Computed values

| formula | case | method | remark | isotropic C-13 hyperfine coupling of the atom with the most spin (charge state -1) [MHz] |
|---|---|---|---|---|
| silicon vacancy close to the interface between an Al2O3 overlayer and 4H-SiC(0001) | 3-C, 1-O bonded site 0.8 Å into 4H-SiC from interface 1, Si face (0001) against Al2O3 | HSE06 | one site in one model; a broken-symmetry spin state; this method missed its lab check | 109.4 |
| C on Si's site near the interface of nitrided SiO2 on the polar faces of 4H-SiC | 3.2 Å into the 4H-SiC from interface 1, the Si face, (0001), of 4H-SiC against nitrided SiO2, at a site bonded to 4 C | HSE06 | one site in one model; this method missed its lab check | 199.3 |